Computed values

Task: estimate the HSE06 hybrid DFT result for substitutional As on the O site (As_O) in wurtzite zinc oxide in P6₃mc, No. 186 (charge +1, spin 1, about C1 symmetry, nucleus: Zn with 3 O at 1.93 to 1.94 Å and 1 As at 2.47 Å, 2.47 Å from the atom with the most spin).
Answer: CQ(⁶⁷Zn) 40.4 MHz, EFG asymmetry parameter η 0.16, ∫(ρ↑ − ρ↓) dV over the atom's Voronoi cell 0.088 electrons, l = 0 projected spin population in the atom's PAW sphere -0.004 electrons, p-orbital spin population in the atom's PAW sphere 0.020 electrons and atomic d spin population ρd (PAW sphere) 0.034 electrons

Task: estimate the r²SCAN on HSE06 geometries result for the complex formed by F at an interstitial site and substitutional F on the O site (Fᵢ–F_O) in monoclinic IGZO in P2/m, No. 10 (Ga and Zn ordered in rows, charge +1, spin 1/2, on the O site with 2 Ga and 2 Zn at a mean 1.99 Å, about C1 symmetry, nucleus: Zn with 5 O at 1.96 to 2.13 Å, 2.13 Å from the atom with the most spin).
Answer: CQ(⁶⁷Zn) -10.9 MHz and ∫(ρ↑ − ρ↓) dV over the atom's Voronoi cell 0.007 electrons

Q: What does PBEsol on HSE06 geometries give for the Zn–vacancy pair (Va_Si–Zn_Si) in diamond cubic silicon in Fd3̄m, No. 227 (charge -2, spin 1, about C3v symmetry, nucleus: Zn with 3 Si at 2.38 Å, part of the defect, 3.58 Å from the atom with the most spin)?
A: The CQ(⁶⁷Zn) is 49.6 MHz and the ∫(ρ↑ − ρ↓) dV over the atom's Voronoi cell is 0.029 electrons.